Task: estimate the LDA result for the (100) facet of orthorhombic TaW (space group Cmmm) (11.1 Å film).
Answer: E_vac − EF 4.31 eV

Q: What does PBE give for the (010) facet of monoclinic HfNbN2 (space group C2/m) (4.6 Å film)?
A: The E_vac − EF is 3.85 eV.

Q: What does PBEsol give for the (100) surface of ZrTiSi2 (space group Pmn21) (7.4 Å film)?
A: The E_vac − EF is 3.79 eV.

When Sn (β (white tin), I41/amd) is measured, the work function is 4.3 eV (photoelectric).
Task: estimate the LDA result for the (110) facet of beta-Sn (6.3 Å film).
Answer: E_vac − EF 4.31 eV

Task: estimate the LDA result for a sheet of rhombohedral GeBi2Te4 (space group R3m) (2 layers) (remark: doubtful).
Answer: E_vac − EF 4.51 eV

Q: What does r2SCAN give for the (110) facet of tetragonal CoNi4Al5 (space group P4/mmm) (4.0 Å film)?
A: The E_vac − EF is 4.81 eV.

Q: What does PBE give for a (100) film of WMoSi4 (about 8 Å thick ({001} on the underlying tetragonal axes))?
A: The E_vac − EF is 4.49 eV.

Q: What does r2SCAN give for a sheet of 4Hb-TaSe2 (3 layers)?
A: The E_vac − EF is 4.79 eV.

Q: What does LDA give for the (110) facet of orthorhombic Mo2CoNi (space group Pmmm) (6.5 Å film)?
A: The E_vac − EF is 5.38 eV.

Q: What does PBE give for Si substituting for P in a sheet of Ge2PBr (under +2% of biaxial strain in its plane, 1 in 8) (remark: doubtful)?
A: The E_vac − EF is 5.67 eV.

Q: What does PBE give for the (010) facet of orthorhombic PtNiSi2 (space group Pmn2_1) (10.8 Å film)?
A: The E_vac − EF is 4.86 eV.

Q: What does PBEsol give for the (11-20) facet of rhombohedral Sn2SeTe (space group R-3m) (6.5 Å film)?
A: The E_vac − EF is 4.32 eV.

Experiment gives CoSi2 (Fm-3m) a work function of 4.4 eV.
Q: What does optB86b-vdW give for the (111) surface of fluorite-type CoSi2 (space group Fm-3m) (18.4 Å film)?
A: The E_vac − EF is 5.24 eV.

Task: estimate the PBE result for the (001) facet of FeB-type YNi (13.5 Å film).
Answer: E_vac − EF 3.09 eV

Task: estimate the LDA result for a sheet of 1T-TiSe2 (4 layers).
Answer: E_vac − EF 5.47 eV

Q: What does LDA give for a sheet of trigonal VS2 (space group P-3m1) (1 layer)?
A: The E_vac − EF is 5.72 eV.